Formula	Theory	Remark	Result
HfN/(AlN)_10/GaN heterostructure (ε = −2%, In position: channel plane 2)	LDA	planes in order from the GaN	two-dimensional carrier density n$_{2D}$ 39.1 10¹²/cm²; mean value of the barrier height 1.57 eV; smallest buckling of any nitride plane 0.57 Å; depth of the two-dimensional electron gas 3.40 Å; energy difference between subbands 1.10 eV
NbN on nitride planes Al·Al·Al·Al·Ga·Al·Al·Ga·Al·Al·Ga·Al on GaN at −0.3% strain, In in channel plane 2	PBE	planes in order from the GaN	two-dimensional carrier density n$_{2D}$ 18.1 10¹²/cm²; mean value of the barrier height 1.40 eV; smallest buckling of any nitride plane 0.57 Å; depth of the two-dimensional electron gas 3.83 Å; energy difference between subbands 0.843 eV
TiC/AlN (14 ML)/GaN at −2% strain with In in channel layer 5	LDA	planes in order from the GaN	two-dimensional carrier density n$_{2D}$ 20.0 10¹²/cm²; mean value of the barrier height 2.41 eV; smallest buckling of any nitride plane 0.58 Å; depth of the two-dimensional electron gas 9.90 Å; energy difference between subbands 0.946 eV
TiN-gated GaN with a 9-monolayer nitride barrier (layer sequence 7×Al, 2×Ga) and In in channel monolayer 3 at strain ε = −1%	PBEsol	planes in order from the GaN	two-dimensional carrier density n$_{2D}$ 14.6 10¹²/cm²; mean value of the barrier height 1.81 eV; smallest buckling of any nitride plane 0.58 Å; depth of the two-dimensional electron gas 5.71 Å; energy difference between subbands 1.04 eV
Hf on nitride planes Al·Al·Al·Al·Al·Al on GaN at −2.4% strain, In in channel plane 2	LDA	planes in order from the GaN	two-dimensional carrier density n$_{2D}$ 18.5 10¹²/cm²; mean value of the barrier height 1.79 eV; smallest buckling of any nitride plane 0.58 Å; depth of the two-dimensional electron gas 3.45 Å
AlN/GaN heterostructure at −2% strain (NbC gate, 13 ML barrier, In in layer 5 of the channel)	PBE	planes in order from the GaN	two-dimensional carrier density n$_{2D}$ 22.1 10¹²/cm²; mean value of the barrier height 2.06 eV; smallest buckling of any nitride plane 0.60 Å; depth of the two-dimensional electron gas 10.3 Å; energy difference between subbands 0.958 eV
Zr-capped nitride stack on GaN (cation planes 7 × Al then 3 × Ga, strain +0.5%, channel plane no. 4 containing In)	LDA	planes in order from the GaN	two-dimensional carrier density n$_{2D}$ 30.1 10¹²/cm²; mean value of the barrier height 1.40 eV; smallest buckling of any nitride plane 0.54 Å; depth of the two-dimensional electron gas 7.32 Å; energy difference between subbands 0.973 eV
Sc on nitride planes Al·Al·Al·Al·Al·Al·Al·Al·Al·Al·Al·Al·Al·Al on GaN at −2.4% strain, In in channel plane 2	PBE	planes in order from the GaN	two-dimensional carrier density n$_{2D}$ 36.2 10¹²/cm²; mean value of the barrier height 1.71 eV; smallest buckling of any nitride plane 0.60 Å; depth of the two-dimensional electron gas 3.75 Å; energy difference between subbands 1.10 eV